the gas-phase abstraction SiH(N(CH3)2)3 + O → SiH(N(CH2)(CH3))(N(CH3)2)2 + OH
functional: ωB97M-V//ωB97X-D3(BJ)
κ_Eckart (highest TS, 100 °C): 1
κ_Eckart (highest TS, 200 °C): 1
κ_Eckart (highest TS, 300 °C): 1
κ_Eckart (highest TS, 400 °C): 1

Si on N's site near the interface of Si3N4 on the polar faces of GaN, 3.9 Å into the GaN from interface 1, the Ga face, (0001), of GaN against Si3N4
functional: TASK
remark: one site in one model; shallow levels aren't counted; includes a wider rearrangement of the stack
thermodynamically stable charge state for EF at the GaN valence band maximum: 3 e
stable charge q at the GaN conduction-band edge Fermi level position: -1 e

the reaction IrCl* → Ir* + Cl* on Ir(111) precovered with 3.9 N per nm², 1.03 nm² cell
functional: rev-vdW-DF2
remark: this method puts whole depositions too far uphill
reaction energy for separately adsorbed reactants and products: 1.01 eV

the aqueous equilibrium [Zr(OH)2(H2O)6]²⁺ + C2H4O3 ⇌ [Zr(C2H3O3)(OH)(H2O)5]²⁺ + 2 H2O, ligand, in any protonation state: glycolate
functional: ωB97M-V/C-PCM//B3LYP-D4 with no outer waters
remark: not checked against measurements, and ωB97M-V/SMD's mean absolute error on binding constants is 9.3 log units
base-10 logarithm of the equilibrium constant at 25 °C: 3.6

TiSi2 in Cmcm, P at a vacancy trap on the Ti sublattice, P at a site neighboring 8 Si
functional: r2SCAN
remark: rough, from a coarse k-mesh
V_rel: 7.7 Å^3

gas-phase reaction Co(triaz)3 → Co(triaz)2 + triaz, triaz: 1,3-diisopropyltriazenido
functional: a collision-limit estimate on r2SCAN-D4//PBE0-D3(BJ)
remark: not checked against measurements; the functionals disagree widely; a ground state's spin is unsure
log10 of the upper limit to the high-pressure-limit rate constant (s⁻¹) at 200 °C: -0.9
log10 of the upper limit to the high-pressure-limit rate constant (s⁻¹) at 300 °C: 3.6
log10 of the upper limit to the high-pressure-limit rate constant (s⁻¹) at 400 °C: 6.7

amorphous phase of In-Ga-Zn-O with 2:3:1 cation stoichiometry, O atom (bonded to 1 In, 2 Ga and 1 Zn at 1.94 to 2.24 Å), pristine structure from quench run 5
functional: HSE06 on r2SCAN geometries
remark: such values missed their lab check; a learned potential made the glass
nuclear quadrupole coupling constant C_Q of ¹⁷O: -1.05 MHz

non-crystalline SiO2 on top of a single MoS2 monolayer, S atom (bonded to 3 Mo at 2.37 to 2.38 Å; 2.8 Å from the defect's centre; 1.5 Å into the monolayer MoS2 from the interface) at an S vacancy with added 2 F (charge -1; spin moment 1 μB; 0.7 Å into the monolayer MoS2 from the interface) in a stack
functional: r2SCAN ΔSCF on HSE06+D3(BJ) geometries
remark: atoms' shifts narrowly missed their lab check; one small model of the interface; the mean of any spin-split line; includes a wider rearrangement of the stack; atoms move off their sites
S 2p BE shift with respect to the mean line of pristine 1L MoS2: -0.34 eV

amorphous Ga2O3, O atom (bonded to 3 Ga; 3.06 Å from the defect) at interstitial H (charge -1; as H on metal; nearest metals Ga at 1.6 Å, Ga at 1.9 Å, Ga at 2.9 Å, Ga at 3.0 Å and Ga at 3.4 Å)
functional: LAK on r2SCAN geometries
remark: such values missed their lab check; a learned potential made the glass; usually not the lowest form at this charge; includes a lasting rearrangement of the glass
nuclear quadrupole coupling constant C_Q of ¹⁷O: 5.44 MHz

Ta2AlC in P6_3/mmc, interstitial vanadium diffusion
functional: PBEsol on r2SCAN geometries
remark: not checked against measurements
migration barrier within the (001) plane: 0.88 eV
upper bound on the migration barrier for three-dimensional diffusion: 5.57 eV
dissolution energy of V at the rate-limiting saddle point (reference: bulk vanadium): 3.45 eV

a-In-Zn-O (cation ratio In:Zn = 1:1), In atom (bonded to 6 O; 2.79 Å from the defect) at interstitial H (charge -1; as a hydroxyl; nearest metals Zn at 2.5 Å, Zn at 2.7 Å, In at 2.8 Å, In at 2.8 Å and In at 3.0 Å)
functional: LAK on r2SCAN geometries
remark: such values missed their lab check, which had only other elements; a learned potential made the glass; it may ionize in a larger cell; metals trap two of the electrons, and in HSE06 such forms are almost never as stable as charge +1
¹¹⁵In nuclear quadrupole coupling constant (C_Q): 170 MHz

3C-SiC in F-43m, platinum dopant on a silicon site, 3C polytype, charge 0, spin 1, about Cs symmetry, nucleus: C with 3 Si at 1.84 to 1.88 Å and 1 Pt at 2.05 Å, 2.05 Å from the atom with the most spin
functional: r2SCAN on HSE06 geometries
remark: the ground state is unsure; in a test radical the isotropic part was over 25% off the all-electron value
A_iso(¹³C): 16.0 MHz
b(¹³C) (where A∥ = a + 2b): 8.63 MHz

slab model of the monoclinic Hf0.5Zr0.5O2 (001) surface (P21/c, free-standing, 6 cation layers), planes alternating Hf and Zr, 2×1 in-plane supercell, unpassivated, 1 Zn substituting Hf plus 1 O vacancy per 53 Å² surface cell, dopants in the second cation layer from the lower-vacuum-level face of the undoped film
functional: PBEsol on r2SCAN+rVV10 geometries
remark: the same calculation in r2SCAN+rVV10 missed its lab check
ΔE_seg from the slab center, negative if favorable: -0.666 eV per Zn

a-Ga-Zn-O (cation ratio Ga:Zn = 1:5), O atom (bonded to 5 Zn; 2.87 Å from the defect) at an O vacancy (charge 0; the missing O was bonded to 4 Zn; nearest metals Zn at 1.5 Å, Zn at 1.7 Å, Zn at 2.4 Å, Zn at 2.9 Å and Zn at 3.0 Å)
functional: HSE06 on r2SCAN geometries
remark: such values missed their lab check; a learned potential made the glass; includes a lasting rearrangement of the glass
nuclear quadrupole coupling constant C_Q of ¹⁷O: -3.23 MHz

amorphous phase of In-Ga-Zn-O with 1:1:2 cation stoichiometry, Zn atom (neighbours O at 1.91, 1.92 and 1.99 Å; nearest metal Zn at 2.74 Å; 2.15 Å from the defect) with the most spin in its sphere at an O vacancy with one H 4.3 Å away (charge 0; as H on metal; the missing O was bonded to 2 In and 2 Zn; the metals nearest to the vacant site are Zn at 1.9 Å, In at 2.1 Å, Zn at 2.2 Å, Zn at 2.6 Å and Zn at 3.2 Å)
functional: r2SCAN
remark: a learned potential made the glass; it may ionize in a larger cell; this form is never the stable one in HSE06
site-projected s spin magnetisation (PAW sphere): 0.040 electrons
p-projected spin density integrated over the atomic PAW sphere: 0.036 electrons
d-projected spin population within the atomic PAW sphere: 0.004 electrons

a-In-Ga-O (cation ratio In:Ga = 3:1), O atom (bonded to 3 In and 1 Ga at 1.88 to 2.29 Å), pristine structure from quench run 5
functional: r2SCAN
remark: such values missed their lab check; a learned potential made the glass
nuclear quadrupole coupling constant C_Q of ¹⁷O: 1.76 MHz
quadrupole asymmetry parameter η: 0.59